Simulation summary

## clean (100) surface of copper, surface Cu atom (bonded to 8 Cu, and to O of the adsorbate; 0.1 Å above the adsorbate-free surface's top heavy atom; one of 3 alike) beside intact adsorbed MoO2Cl2, adsorbed at an areal density of 0.99/nm²
RPBE ΔSCF on r2SCAN+rVV10 geometries results
remark: its lab check passed, but had no case like this; at best metastable, as a reacted form is lower
Cu 2p3/2 BE (vs. E_F, one-point calibration to experiment): 932.53 eV
XPS chemical shift of Cu 2p3/2 from the substrate component: -0.28 eV